DFT results

With r²SCAN, we obtain for a dilute Cl solute in hexagonal V3SiC2 in P63/mmc, #194 a heat of solution of Cl on C's site of 1.70 eV, a heat of solution of Cl on C's site at saturation of 3.80 eV and a change of volume by one atom of Cl on C's site of 14.2 Å³.

With r²SCAN, we obtain for a dilute Cl solute in HfNb3C4 in Pm-3m a heat of solution of Cl on C's site of 0.70 eV, a heat of solution of Cl on C's site at saturation of 2.78 eV and a change of volume by one atom of Cl on C's site of 13.9 Å³.

With r²SCAN, we obtain for a dilute Cl solute in orthorhombic HfTa2C2 in Immm, #71 a heat of solution of Cl on C's site of 2.15 eV, a heat of solution of Cl on C's site at saturation of 4.95 eV and a change of volume by one atom of Cl on C's site of 7.4 Å³.

Calculations on a dilute Cl solute in rhombohedral Ta2VC2 in R-3m, #166 with r²SCAN yield a heat of solution of Cl on C's site of 2.36 eV, a heat of solution of Cl on C's site at saturation of 4.68 eV and a change of volume by one atom of Cl on C's site of 9.4 Å³.

Calculations on a dilute Cl solute in vanadium aluminum carbide MAX phase in P63/mmc, #194 with r²SCAN yield a heat of solution of Cl on C's site of 2.10 eV, a heat of solution of Cl on C's site at saturation of 4.56 eV and a change of volume by one atom of Cl on C's site of 8.6 Å³.

With r²SCAN, we obtain for a dilute Cl solute in rhombohedral TiVC2 in R-3m, #166 a heat of solution of Cl on C's site of 0.90 eV, a heat of solution of Cl on C's site at saturation of 2.95 eV and a change of volume by one atom of Cl on C's site of 11.8 Å³.

Calculations on a dilute Cl solute in monoclinic Ti2Mo2C3 in C2/m, #12 with r²SCAN yield a heat of solution of Cl on C's site of 1.52 eV, a heat of solution of Cl on C's site at saturation of 3.89 eV and a change of volume by one atom of Cl on C's site of 10.1 Å³.

With r²SCAN, we obtain for a dilute Cl solute in ZrAl4C4 in P-3m1 a heat of solution of Cl on C's site of -1.10 eV, a heat of solution of Cl on C's site at saturation of 1.15 eV and a change of volume by one atom of Cl on C's site of 10.7 Å³.